First-principles data

## TiI4 adsorbate on gamma-TiAl(110) (Al termination) precovered with I at 6.6 nm⁻², 1.37 nm² cell
rev-vdW-DF2 results
remark: the surface itself rearranges; may include a further rebuilding of the surface
longest Ti-I bond length within the adsorbate: 2.56 Å